First-principles data

Formula; Symmetry; Case; Theory; Remark; Surface formation energy [J/m2]; experiment
Mo2CoNi(110); No. 47; 4.3 Å film; DFT-PBE; -; 2.4; -
rock-salt SnSe; Fm-3m; (110) surface, 6.3 Å film; PET-OMat-S (machine-learned potential); -; 0.5; -
MnWO4(001); No. 13; 10.0 Å film; MACE-MPA-0 (machine-learned potential); -; 1.0; -
ordered Hg0.5Zn0.5Te(11-20); No. 160; 11.1 Å film; DFT-PBEsol; -; 0.2; -
γ-P3N5(100); -; 3.9 Å film; DFT-PBEsol; -; 2.7; -
NaNO2(100); No. 44; 8.9 Å film; LAK; doubtful: it includes the strain energy of another functional's geometry; 0.3; -
InSn; P63/mmc; (10-10) surface, 4.0 Å film; DFT-PBE; -; 0.4; -
K2CdSiSe4(100); No. 82; 3.8 Å film; DFT-PBE; -; 0.3; -
theta-Al2Cu(101); -; 5.7 Å film; PBE+D4; doubtful: it includes the strain energy of another functional's geometry; 1.5; -
Ag3In; C2/m; (100) surface, 5.0 Å film; DFT-r2SCAN; doubtful: it includes the strain energy of another functional's geometry; 0.7; -
ordered AlP0.5As0.5(010); No. 8; 6.0 Å film; PBE+D3; doubtful: it includes the strain energy of another functional's geometry; 1.1; -
MoAs2; C2/m; (100) surface, 11.8 Å film; DFT (LDA); doubtful: it includes the strain energy of another functional's geometry; 1.5; -
gamma-TiCu; P4/nmm; (100) surface, 9.4 Å film; DFT-r2SCAN; -; 2.3; -
ordered Zr0.5Ti0.5Si(010); No. 26; 5.1 Å film; BLYP; doubtful: it includes the strain energy of another functional's geometry; 1.7; -
ordered In0.5Ga0.5Sb(11-20); No. 156; 4.4 Å film; DFT-PBEsol; -; 0.4; -
cuprostibite (Cu2Sb); -; (001) surface plane, 6.1 Å film; PBE+D3(BJ); doubtful: it includes the strain energy of another functional's geometry; 1.1; -
LiGaSe2(11-20); No. 160; 4.1 Å film; PET-OMAD-S (machine-learned potential); -; 0.2; -
TaCo2Al; P4/mmm; (110) surface, 9.8 Å film; DFT-PBEsol; -; 2.6; -
ε-TaN(10-10); No. 189; 16.6 Å film; DFT-PBE; -; 2.7; -
MgZn4S4Se(11-20); No. 160; 7.7 Å film; PET-MAD-S 1.6 (machine-learned potential); -; 0.5; -
Cr(110); No. 229; 8.0 Å film; DFT-PBE; doubtful; 3.4; Cr (Im-3m): mean surface energy = 2.3 J/m² (solid at melting point)
Fe3CoPdNi; Amm2; (010) surface, 5.3 Å film; r2SCAN+rVV10; doubtful: it includes the strain energy of another functional's geometry; 2.5; -
GaBN2(11-20); No. 156; 5.7 Å film; vdW-DF-cx; doubtful: it includes the strain energy of another functional's geometry; 0.8; -
TiRuSi(001); No. 62; 7.2 Å film; DFT-r2SCAN; doubtful: it includes the strain energy of another functional's geometry; 2.6; -
rock salt ZrN(001); -; 20.5 Å film; DFT-PBEsol; -; 1.6; -
RuNiSi2(100); No. 4; 13.7 Å film; WC; doubtful: it includes the strain energy of another functional's geometry; 2.7; -
BeGeAs2; R3m; (11-20) surface, 5.8 Å film; RPBE; doubtful: it includes the strain energy of another functional's geometry; 0.6; -
NbZrCN(110); No. 123; 9.0 Å film; PET-OMat-S (machine-learned potential); -; 1.1; -
antifluorite Li2S(110); -; 10.1 Å film; DFT-r2SCAN; -; 0.6; -
rock salt GeC(001); -; 10.9 Å film; DFT (LDA); doubtful: it includes the strain energy of another functional's geometry; 1.0; -
arsenopyrite FeAsS(001); -; 8.0 Å film; PET-OMat-S (machine-learned potential); -; 1.0; -
rock salt CaTe(110); No. 225; 8.9 Å film; DFT (LDA); -; 0.7; -